DFT results

## HgAg$_{2}$SiSSe$_{3}$ (Cm)
PET-MAD-S 1.6 (machine-learned potential) results
formation energy: -0.35 eV/atom

## Sn$_{2}$SSe$_{2}$Te (P3m1)
LAK results
remark: doubtful: it includes the strain energy of another functional's geometry
formation energy: -0.24 eV/atom

## Au$_{4}$SiP (R$\bar{3}$m)
GGA-PBEsol results
formation energy: 0.08 eV/atom

## Pd$_{6}$TaSb (P4/mmm)
optB88-vdW results
formation energy: -0.38 eV/atom

## Sn$_{2}$InCuO$_{6}$ (R3)
r²SCAN results
formation energy: -1.54 eV/atom

## Ti$_{2}$LaSrO$_{6}$ (I$\bar{4}$2m)
GGA-PBEsol results
formation energy: -3.32 eV/atom

## Hf2PdSi2 (Immm)
SevenNet-0 (machine-learned potential) results
formation energy: -0.88 eV/atom

## HfNbAs (P4/nmm)
GGA-PBEsol results
formation energy: -0.76 eV/atom

## Pd2CuZn (C2/m)
PET-OMat-S (machine-learned potential) results
formation energy: -0.28 eV/atom

## RhLa$_{2}$Se (P4/mmm)
MACE-MPA-0 (machine-learned potential) results
formation energy: -1.30 eV/atom

## ZnSrO$_{2}$ (Cmcm)
RPA@r2SCAN results
formation energy: -2.38 eV/atom

## Zn$_{3}$CaMgTe$_{5}$ (Imm2)
HSE results
remark: doubtful: it includes the strain energy of another functional's geometry
formation energy: -0.86 eV/atom

## TiHfN (P4/nmm)
GGA-PBEsol results
formation energy: -1.32 eV/atom

## TiTeHI (R3m)
r²SCAN results
remark: doubtful: it includes the strain energy of another functional's geometry
formation energy: -0.70 eV/atom

## Ta$_{2}$MgS$_{6}$ (Imm2)
r2SCAN+rVV10 results
remark: doubtful: it includes the strain energy of another functional's geometry
formation energy: -1.07 eV/atom

## Ni$_{2}$PdTiGe$_{2}$ (P4mm)
SevenNet-0 (machine-learned potential) results
formation energy: -0.57 eV/atom

## Rh$_{3}$P$_{2}$ (P$\bar{4}$m2)
GGA-PBEsol results
formation energy: -0.75 eV/atom

## Pd$_{2}$W (I4/mmm)
GGA-PBEsol results
formation energy: 0.04 eV/atom

## ZnLiRbS$_{2}$ (C2/c)
mBEEF results
formation energy: -1.26 eV/atom

## SnHf$_{2}$Sb$_{3}$ (P$\bar{4}$m2)
r²SCAN results
formation energy: -0.41 eV/atom

## Hf$_{4}$N$_{2}$AsSb (P$\bar{6}$m2)
mBEEF results
formation energy: -1.20 eV/atom

## Sr$_{2}$AsPS$_{6}$ (R3)
RPA@r2SCAN results
remark: doubtful: it includes the strain energy of another functional's geometry
formation energy: -1.19 eV/atom

## Mg2ZrZn6 (P6/mmm)
HSE results
formation energy: -0.15 eV/atom

## WO2 (I4/mmm)
rVV10 results
formation energy: -1.59 eV/atom
experiment: WO2 (P21/c): formation enthalpy = -589.5 kJ/mol (298.15 K)

## CaAs2 (P21/m)
MS0 results
formation energy: -0.79 eV/atom

## CuRb$_{2}$Br$_{3}$Cl (Amm2)
GGA-PBEsol results
remark: not the ground state
formation energy: -1.29 eV/atom

## K$_{3}$ClI$_{2}$ (P$\bar{3}$m1)
MACE-MPA-0 (machine-learned potential) results
formation energy: -1.76 eV/atom

## BiNaTe$_{2}$ (R$\bar{3}$m)
PET-MAD-S 1.6 (machine-learned potential) results
formation energy: -0.66 eV/atom

## NbWVC$_{3}$ (Imm2)
OFR2 results
remark: doubtful: it includes the strain energy of another functional's geometry
formation energy: -0.37 eV/atom

## PbGa$_{2}$Mg$_{4}$Ba (P4/mmm)
PET-OMAD-S (machine-learned potential) results
formation energy: -0.26 eV/atom

## BaMnGa2Ge (P4/mmm)
AM05 results
formation energy: -0.38 eV/atom

## Al$_{4}$NbTa$_{3}$ (Pm)
MACE-MPA-0 (machine-learned potential) results
formation energy: -0.22 eV/atom